Calculated properties

With harmonic transition-state theory on RPBE//rev-vdW-DF2, we obtain for the reaction Ru(EtCp)(dmpd)* + H* → Ru(EtCp)* + Hdmpd* on Ru(0001) precovered with 10.1 H per nm² (1.59 nm² cell, Hdmpd: 2,4-dimethyl-1,3-pentadiene, dmpd: 2,4-dimethylpentadienyl) (remark: the barrier may be too high, as the path starts above the reactants' lowest state; the search may have missed a lower arrangement of the layer; the path may rise further; only an estimate, as no saddle converged; may be too fast, as any rise to the separated fragments isn't counted) a log10 of the forward rate constant in s⁻¹ (200 °C, per site at unit coverages) of -0.5, a log10 of the forward rate constant in s⁻¹ (300 °C, per site at unit coverages) of 1.9 and a log10 of the forward rate constant in s⁻¹ (400 °C, per site at unit coverages) of 3.7.
With harmonic transition-state theory on r2SCAN+rVV10//rev-vdW-DF2, we obtain for the formation of CH3NH* and an adsorbed hydrogen atom from CH3NH2* on silicon-terminated C49-type TiSi2(021) (Miller indices for a < c < b) (remark: the same calculation in rev-vdW-DF2 missed its lab check on barriers) a log10 of the forward rate constant in s⁻¹ (200 °C) of 7.3, a log10 of the forward rate constant in s⁻¹ (300 °C) of 8.1, a log10 of the forward rate constant in s⁻¹ (400 °C) of 8.7, a log10 of the backward rate constant in s⁻¹ (300 °C, per site at unit coverages) of -1.1 and a log10 of the reaction probability per collision from the gas (300 °C) of -0.1.
With harmonic transition-state theory on rev-vdW-DF2, we obtain for the reaction Ir(EtCp)(cod)* → Ir(cyclo[CH2CH2CHCHCH2CHCHCH])(EtCp)* + H* on Al/Ir-terminated IrAl(110) precovered with 4.5 Al per nm² (1.79 nm² cell, cod: 1,5-cyclooctadiene) (remark: this method missed its lab check on clean surfaces' barriers; may be too fast, as any rise to the separated fragments isn't counted) a log10 of the forward rate constant in s⁻¹ (200 °C) of 5.4, a log10 of the forward rate constant in s⁻¹ (300 °C) of 6.8, a log10 of the forward rate constant in s⁻¹ (400 °C) of 7.8 and a log10 of the reaction probability per collision from the gas (300 °C) of 0.0.
With harmonic transition-state theory on optB88-vdW//rev-vdW-DF2, we obtain for SiFI* dissociation to SiF* + I* over the hexagonal MoSi2(10-11) surface with Si termination (remark: the same calculation in rev-vdW-DF2 missed its lab check on barriers; the surface itself rearranges) a log10 of the forward rate constant in s⁻¹ (200 °C) of 8.5, a log10 of the forward rate constant in s⁻¹ (300 °C) of 9.3, a log10 of the forward rate constant in s⁻¹ (400 °C) of 9.8 and a log10 of the backward rate constant in s⁻¹ (300 °C, per site at unit coverages) of 5.7.
With harmonic transition-state theory on r2SCAN+rVV10//rev-vdW-DF2, we obtain for the reaction Ni(iPr-dad)2* → Ni(CH3CH(CH3)NCHCHNC(CH3)CH3)(iPr-dad)* + H* on Ni/Si-terminated NiSi(111) precovered with 13.0 Si per nm² (1.54 nm² cell, iPr-dad: 1,4-diisopropyl-1,4-diazabutadiene) (remark: the same calculation in rev-vdW-DF2 missed its lab check on clean surfaces' barriers; the search may have missed a lower arrangement of the layer) a log10 of the forward rate constant in s⁻¹ (200 °C) of 11.6, a log10 of the forward rate constant in s⁻¹ (300 °C) of 11.6, a log10 of the forward rate constant in s⁻¹ (400 °C) of 11.6 and a log10 of the reaction probability per collision from the gas (300 °C) of 0.0.
Calculations on the surface reaction BH3_ads → BH2_ads + H_ads on single-crystal Mo(321) with harmonic transition-state theory on rev-vdW-DF2 (remark: this method missed its lab check on barriers) yield a log10 of the forward rate constant in s⁻¹ (200 °C) of 13.0, a log10 of the forward rate constant in s⁻¹ (300 °C) of 13.1, a log10 of the forward rate constant in s⁻¹ (400 °C) of 13.1, a log10 of the backward rate constant in s⁻¹ (300 °C, per site at unit coverages) of 7.2 and a log10 of the reaction probability per collision from the gas (300 °C) of 0.0.
Calculations on the reaction Ru(acac)3* → Ru(acac)2* + acac* on Ru/Si-terminated CsCl-type RuSi(110) (acac: acetylacetonate) with harmonic transition-state theory on RPBE//rev-vdW-DF2 (remark: DFT didn't follow the whole path; the reactant is unbound in this method, so this means little) yield a log10 of the forward rate constant in s⁻¹ (200 °C) of 8.7, a log10 of the forward rate constant in s⁻¹ (300 °C) of 9.6 and a log10 of the forward rate constant in s⁻¹ (400 °C) of 10.2.
Calculations on the decomposition step of surface-bound cyclic C(CH2)CHCHCHCH to cyclic C(CH)CHCHCHCH plus adsorbed H on Ir(111) with harmonic transition-state theory on r2SCAN+rVV10//rev-vdW-DF2 (remark: the same calculation in rev-vdW-DF2 missed its lab check on barriers) yield a log10 of the forward rate constant in s⁻¹ (200 °C) of 2.6, a log10 of the forward rate constant in s⁻¹ (300 °C) of 4.4, a log10 of the forward rate constant in s⁻¹ (400 °C) of 5.7, a log10 of the backward rate constant in s⁻¹ (300 °C, per site at unit coverages) of 8.0 and a log10 of the reaction probability per collision from the gas (300 °C) of 0.0.
Calculations on the reaction Co(Me-amd)2* → Co(Me-amd)* + Me-amd* on Al/Co-terminated CoAl(110) (Me-amd: N,N'-dimethylacetamidinate) with harmonic transition-state theory on optB88-vdW//rev-vdW-DF2 (remark: the same calculation in rev-vdW-DF2 missed its lab check on barriers; DFT didn't follow the whole path) yield a log10 of the forward rate constant in s⁻¹ (200 °C) of 8.2, a log10 of the forward rate constant in s⁻¹ (300 °C) of 9.0, a log10 of the forward rate constant in s⁻¹ (400 °C) of 9.5, a log10 of the backward rate constant in s⁻¹ (300 °C, per site at unit coverages) of 6.7 and a log10 of the reaction probability per collision from the gas (300 °C) of 0.0.
Calculations on dissociation of adsorbed CHCHCHCHCH into CHCHCCHCH* and H* on Si-terminated NiSi2(111) with harmonic transition-state theory on RPBE//rev-vdW-DF2 yield a log10 of the forward rate constant in s⁻¹ (200 °C) of 2.7, a log10 of the forward rate constant in s⁻¹ (300 °C) of 4.5, a log10 of the forward rate constant in s⁻¹ (400 °C) of 5.8 and a log10 of the backward rate constant in s⁻¹ (300 °C, per site at unit coverages) of 3.1.
Calculations on dissociation of adsorbed TaH2 into TaH* and H* on Si-terminated TaSi2(10-12) with harmonic transition-state theory on optB88-vdW//rev-vdW-DF2 (remark: the same calculation in rev-vdW-DF2 missed its lab check on barriers; the surface itself rearranges) yield a log10 of the forward rate constant in s⁻¹ (200 °C) of 7.6, a log10 of the forward rate constant in s⁻¹ (300 °C) of 8.6, a log10 of the forward rate constant in s⁻¹ (400 °C) of 9.4 and a log10 of the backward rate constant in s⁻¹ (300 °C, per site at unit coverages) of 10.6.
Calculations on the reaction Rh(CH2CHCHCH2)(Cp)* → Rh(CH2CHCHCH)(Cp)* + H* on Rh(111) with harmonic transition-state theory on optB88-vdW//rev-vdW-DF2 (remark: the same calculation in rev-vdW-DF2 missed its lab check on barriers; DFT didn't follow the whole path) yield a log10 of the forward rate constant in s⁻¹ (200 °C) of 6.3, a log10 of the forward rate constant in s⁻¹ (300 °C) of 7.4, a log10 of the forward rate constant in s⁻¹ (400 °C) of 8.1, a log10 of the backward rate constant in s⁻¹ (300 °C, per site at unit coverages) of 1.5 and a log10 of the reaction probability per collision from the gas (300 °C) of 0.0.
Calculations on the step Pt(CH3)* + H* ⟶ CH4* + Pt* on the Pt(111) slab with harmonic transition-state theory on optB88-vdW//rev-vdW-DF2 (remark: the same calculation in rev-vdW-DF2 missed its lab check on barriers; the saddle is only one stage's, and another may be higher; DFT didn't follow the whole path) yield a log10 of the forward rate constant in s⁻¹ (200 °C, per site at unit coverages) of 8.3, a log10 of the forward rate constant in s⁻¹ (300 °C, per site at unit coverages) of 9.2, a log10 of the forward rate constant in s⁻¹ (400 °C, per site at unit coverages) of 9.9 and a log10 of the backward rate constant in s⁻¹ (300 °C, per site at unit coverages) of 10.4.
With harmonic transition-state theory on optB88-vdW//rev-vdW-DF2, we obtain for the reaction cyclo[CH2CHCHCHCHCHCHCH]* + O* → cyclo[CHCHCHCHCHCHCHCH]* + OH* on Cu(111) (remark: the same calculation in rev-vdW-DF2 missed its lab check on barriers) a log10 of the forward rate constant in s⁻¹ (200 °C, per site at unit coverages) of 9.2, a log10 of the forward rate constant in s⁻¹ (300 °C, per site at unit coverages) of 9.9, a log10 of the forward rate constant in s⁻¹ (400 °C, per site at unit coverages) of 10.4 and a log10 of the backward rate constant in s⁻¹ (300 °C, per site at unit coverages) of 3.5.
With harmonic transition-state theory on optB88-vdW//rev-vdW-DF2, we obtain for the reaction MoO2Br2* + SiI3* → MoO2Br* + SiBrI3* on Si-terminated Mo3Si(110) (remark: the same calculation in rev-vdW-DF2 missed its lab check on barriers; a much lower path may exist; only an estimate, as no saddle converged) a log10 of the forward rate constant in s⁻¹ (200 °C, per site at unit coverages) of 0.3, a log10 of the forward rate constant in s⁻¹ (300 °C, per site at unit coverages) of 2.5, a log10 of the forward rate constant in s⁻¹ (400 °C, per site at unit coverages) of 4.0 and a log10 of the backward rate constant in s⁻¹ (300 °C, per site at unit coverages) of 6.0.
Calculations on the formation of Al(CH3CH(CH2)CH3)3Br* and TiBr3* from Al(CH3CH(CH2)CH3)3* and TiBr4* on the Al termination of γ-TiAl(110) with harmonic transition-state theory on rev-vdW-DF2 (remark: this method missed its lab check on barriers; the saddle is only one stage's, and another may be higher; DFT didn't follow the whole path) yield a log10 of the forward rate constant in s⁻¹ (200 °C, per site at unit coverages) of 8.2, a log10 of the forward rate constant in s⁻¹ (300 °C, per site at unit coverages) of 9.2, a log10 of the forward rate constant in s⁻¹ (400 °C, per site at unit coverages) of 9.9 and a log10 of the backward rate constant in s⁻¹ (300 °C, per site at unit coverages) of 8.7.
Calculations on the surface reaction SiH4_ads → SiH3_ads + H_ads on single-crystal W(110) with harmonic transition-state theory on RPBE//rev-vdW-DF2 (remark: it probably has a faster way to split) yield a log10 of the forward rate constant in s⁻¹ (200 °C) of 12.8, a log10 of the forward rate constant in s⁻¹ (300 °C) of 12.8, a log10 of the forward rate constant in s⁻¹ (400 °C) of 12.8, a log10 of the backward rate constant in s⁻¹ (300 °C, per site at unit coverages) of 9.6 and a log10 of the reaction probability per collision from the gas (300 °C) of 0.0.
With harmonic transition-state theory on RPBE//rev-vdW-DF2, we obtain for the Langmuir–Hinshelwood reaction of Ta(NH2)Cl* with H* yielding Ta(NH2)* and HCl* on N-terminated epsilon-TaN(10-11) (remark: freeing the products takes more than this barrier; only an estimate, as no saddle converged; a reactant or product has no intact minimum) a log10 of the forward rate constant in s⁻¹ (200 °C, per site at unit coverages) of -19.2, a log10 of the forward rate constant in s⁻¹ (300 °C, per site at unit coverages) of -13.5 and a log10 of the forward rate constant in s⁻¹ (400 °C, per site at unit coverages) of -9.5.
Calculations on the reaction CH3CNCH* → CH3CNC* + H* on Ni-terminated δ-Ni2Si(100) (axes b < a < c) with harmonic transition-state theory on optB88-vdW//rev-vdW-DF2 (remark: the same calculation in rev-vdW-DF2 missed its lab check on barriers) yield a log10 of the forward rate constant in s⁻¹ (200 °C) of 6.4, a log10 of the forward rate constant in s⁻¹ (300 °C) of 7.5, a log10 of the forward rate constant in s⁻¹ (400 °C) of 8.3 and a log10 of the backward rate constant in s⁻¹ (300 °C, per site at unit coverages) of 10.4.
With harmonic transition-state theory on rev-vdW-DF2, we obtain for the reaction CHCHCHC* → CHCHC* + CH* on Si-terminated TiSi(210) (axes b < c < a) (remark: this method missed its lab check on barriers) a log10 of the forward rate constant in s⁻¹ (200 °C) of -3.8, a log10 of the forward rate constant in s⁻¹ (300 °C) of -0.8, a log10 of the forward rate constant in s⁻¹ (400 °C) of 1.3 and a log10 of the backward rate constant in s⁻¹ (300 °C, per site at unit coverages) of 3.0.
With harmonic transition-state theory on rev-vdW-DF2, we obtain for the surface reaction CHOH_ads → COH_ads + H_ads on single-crystal Co(0001) (remark: this method missed its lab check on barriers; no saddle was found on the path) a log10 of the forward rate constant in s⁻¹ (200 °C) of 12.0, a log10 of the forward rate constant in s⁻¹ (300 °C) of 12.4, a log10 of the forward rate constant in s⁻¹ (400 °C) of 12.6 and a log10 of the backward rate constant in s⁻¹ (300 °C, per site at unit coverages) of 5.2.
Calculations on CH3CH* → CH3* + CH* on Al/Rh-terminated RhAl(110) with harmonic transition-state theory on r2SCAN+rVV10//rev-vdW-DF2 (remark: the same calculation in rev-vdW-DF2 missed its lab check on barriers) yield a log10 of the forward rate constant in s⁻¹ (200 °C) of -1.6, a log10 of the forward rate constant in s⁻¹ (300 °C) of 1.0, a log10 of the forward rate constant in s⁻¹ (400 °C) of 2.8 and a log10 of the backward rate constant in s⁻¹ (300 °C, per site at unit coverages) of 2.5.